First-principles data

At the r2SCAN level, Cu substituting for Ag (site 3 of 3) in SnZn₆Ag₆ in No. 12 (1 in every 12 substituted) (remark: doubtful: the cells may differ in a second way, such as a distortion that only some of them made, so their differences needn't come from the stated change) shows a DOS near EF (about ±0.4 eV) of 0.255 states/eV per atom.

At the HSE06 level, neutral antisite Rh on the Sn sublattice in SnRh₃ in No. 194 (24-atom supercell) shows a DOS near EF (about ±0.4 eV) of 0.663 states/eV per atom.

According to PET-OMAD-S (machine-learned potential), a neutral Mg interstitial in SrMg6Zn4 in P-6m2 (33-atom cell, from the pure elements) has an E_form of 1.46 eV.

At the PBEsol level, Ti substituting for Ta in W₄NbTa in No. 164 (1 in every 6 substituted) shows a DOS near EF (about ±0.4 eV) of 0.525 states/eV per atom.

According to LDA, VOBr₂ in No. 71 has an atomic volume of 19.5 Å³/atom.

At the r2SCAN+rVV10 level, Zn substituting for B in h-BN in No. 194 (1 in every 24 substituted) shows a total spin magnetic moment of the cell of 1 μB and a largest on-site spin moment of 0.158 μB.

According to r2SCAN, a neutral Sr-site vacancy in InPd₂SrSi in No. 129 (30-atom supercell) has an avg. 1NN radial relaxation around the defect (+ outward, − inward) of -0.034 angstrom and a max. displacement of host atoms of 0.081 angstrom.

At the r2SCAN+D3(BJ) level, neutral antisite Ta on the W sublattice in WTaS₄ in No. 59 (24-atom supercell) shows a DOS near EF (about ±0.4 eV) of 0.447 states/eV per atom.

According to OFR2, NiTi₃ in No. 44 has a DOS near EF (about ±0.4 eV) of 1.156 states/eV per atom.

According to LDA, Bi substituting for La in a sheet of LaFI₂ (1 in every 9 substituted) has an IP of 6.67 eV.

At the LDA level, the (0 0 1) surface plane of NiCaSi₂ in No. 63 (3.9 Å slab) shows a DOS near EF (about ±0.2 eV) of 0.667 states/eV per atom.

At the PET-OMAD-S (machine-learned potential) level, CaAg4ZnGa2 in R-3m shows a GH of 19.78 GPa, a polycrystalline Young's modulus (Hill) of 53.86 GPa, an elastic stiffness constant C11 of 130.1 GPa, an elastic stiffness constant C12 of 69.14 GPa, an elastic stiffness constant C13 of 41.13 GPa and an elastic stiffness constant C33 of 68.19 GPa.

According to GAM, ZrSrO₃ in No. 62 has a computed widest gap in the density of states around EF of 3.819 eV and a computed electronic gap between occupied and empty levels of 3.819 eV.

According to HSE06, the (1 0 0) surface plane of In₂AgNaTe₄ in No. 121 (12.8 Å slab) has an IP of 5.40 eV.

At the r2SCAN level, Au₆Pd₃Mn₂ in No. 12 shows a net magnetization of 0.81 Bohr magnetons per atom.

At the HSE06 level, the (10-11) surface plane of Mg₂CaP₂O₈ in No. 147 (7.7 Å slab) shows a computed direct band gap of 6.129 eV.

At the PBEsol level, AuCNS in No. 15 shows a formation energy per atom of 0.31 eV atom⁻¹.

At the r2SCAN level, a neutral Te interstitial in Sc₇As₂Te₂ in No. 44 (33-atom supercell) (remark: doubtful: the result may have an error that comes from the set-up or the analysis) shows a max. displacement of host atoms of 2.630 angstrom.

At the PBEsol level, Mo₃B₂ in No. 127 shows a DOS near EF (about ±0.4 eV) of 0.527 states/eV per atom.

According to r2SCAN, Ta24MoW11 in Cm has a DOS near EF (about ±0.4 eV) of 0.921 states/eV per atom.

At the SOGGA level, VMn₇B₈ in No. 9 (well-separated dopants) shows a DOS near EF (about ±0.4 eV) of 0.700 states/eV per atom, a spin polarization near the Fermi level of 25.53 %, a total spin magnetic moment of the cell of 22.3 μB and a largest on-site spin moment of 1.757 μB.

At the HSE06 level, the (100) surface of HfRhPtIn in I-4m2 (6.3 Å film) shows a workfunction of 4.17 eV.

According to HSE06, a neutral Au-site vacancy (8-fold site) in CuAu₃Mg₄ in No. 166 (32-atom supercell) has a DOS near EF (about ±0.4 eV) of 0.249 states/eV per atom.

According to mBEEF, the (0 1 0) surface plane of CuNiZr₂ in No. 11 (8.3 Å slab) (remark: doubtful: it includes the strain energy of another functional's geometry) has a γ_surf of 1.83 J m-2.